DFT results

* clean Si(100)-p(2×2) with buckled dimers, band of the antisymmetric N-C stretch of CH3 bonded to N (mixed with the bend of CH bonded to two C and Hf; rock of CH3 bonded to N; the 3rd highest in wavenumber of 3 such; one mode per cell) at the reacting site after the step HfCp(NMe2)3 → Hf(C5H5)(NMe2)2* + NMe2*, 1.2 nm² per periodic cell: rev-vdW-DF2 (remark: the product may have lower forms) ν̃_harm 1005 cm^-1
* reaction Rh(CH2CHCHCH2)(Cp)* → Rh(CH2CHCCH2)(Cp)* + H* on Rh(111) precovered with 10.2 O per nm², slab cell with a surface area of 1.57 nm²: rev-vdW-DF2 (remark: this method missed its lab check on clean surfaces' barriers; any barrier to entering the layer is left out) transition-state energy referenced to the vapour-phase reactant -0.39 eV
* hafnon (hafnium silicate), defect pair of a Si-site vacancy and a substitutional P impurity at the Si site, charge 0, spin 1/2, about C1 symmetry, nucleus: Si with 4 O at 1.62 to 1.63 Å, 2.9 Å from the atom with the most spin: DFT-HSE06 (remark: the isotropic part lacks core polarization) ²⁹Si A-tensor principal component of least magnitude 0.31 MHz, ²⁹Si principal hyperfine coupling constant (intermediate in magnitude) 0.34 MHz, ²⁹Si principal hyperfine coupling constant of largest magnitude -1.19 MHz
* gas-phase reaction CH2CHNCCH2 → CH2CNH + C2H2: PBE0-D3(BJ) (remark: the same calculation in ωB97M-V missed its lab check on main-group barriers) activation enthalpy ΔH‡ at 298 K, one step 358.9 kJ mol⁻¹, S(TS) − S(reactants) at 298 K and 1 bar, single step 23 J/(mol K)
* (001)Si/SiO2 structure at 1.5% equibiaxial compressive strain, O atom (bonded to 2 Si at 1.65 to 1.68 Å with an angle of 137°; 2.9 Å from the defect's centre; 0.5 Å into the Si from the interface) at a Si vacancy (charge 0; 2.1 Å into the Si from the interface) in a stack: PBEsol ΔSCF on HSE06 geometries (remark: atoms' shifts narrowly missed their lab check; one small model of the interface) O 1s chemical shift relative to the same atom in the absence of the defect -0.22 eV, O 1s core-level shift in the initial-state approximation, with respect to the same atom in the absence of the defect -0.02 eV, screening part of the defect-induced O 1s core-level shift (same atom, with vs. without the defect) -0.20 eV
* amorphous InZnO_x (In/Zn = 2/1), O atom (bonded to 4 In; 3.13 Å from the defect) at an O vacancy holding two H (charge +2; as one H on metal and a hydroxyl; the missing O was bonded to 4 In; nearest metals In at 1.9 Å, In at 2.0 Å, In at 2.4 Å, In at 2.6 Å and In at 3.3 Å): LAK on r2SCAN geometries (remark: such values missed their lab check; a learned potential made the glass; includes a lasting rearrangement of the glass) oxygen-17 quadrupolar coupling C_Q 2.15 MHz
* tantalum nitride (P-6m2), (10-10) cleavage through a layer of substitutional Ru on Ta sites, WC-type, Ru at 2.95 atoms/nm² (1 per 4 primitive cells of the plane), neutral cell, cleavage between planes 1.70 Å apart, N outermost on one fracture face and Ta on the other: r2SCAN+rVV10 on r2SCAN geometries (remark: not checked against measurements; r2SCAN probably overstates the clean faces' magnetism) W_sep(with Ru) − W_sep(pure) per Ru atom for rigid cleavage -2.85 eV, maximum traction under rigid separation (estimated at the r2SCAN peak-traction opening) 53.2 GPa, relative change in peak traction compared with the pure crystal, estimated at the r2SCAN peak opening -18.1 %
* wet chemical oxidation of the Al-N bond in AlN (cluster model Al(OH)2(H2O)-NH2) by aqueous Br2, 3 extra explicit H2O, [etchant] = 1 M, multistep oxidation pathway: ωB97M-V/SMD//B3LYP-D4 (remark: this method missed its lab check; the metal has fewer neighbors than in many solids, so may react far more easily than its film; the metal may hold too few waters; ωB97M-V's barriers on metals are below measured ones) contribution of the gas-phase electronic energy to Δ‡G at T = 25 °C -65.2 kJ mol⁻¹, implicit-solvent correction to the activation free energy at 25 °C 100.3 kJ mol⁻¹, ZPE correction to the activation free energy at 25 °C 4.5 kJ mol⁻¹, thermal enthalpy correction to ΔG‡ (excluding ZPE) at 25 °C -5.2 kJ mol⁻¹, −TΔ‡S (25 °C) 64.9 kJ mol⁻¹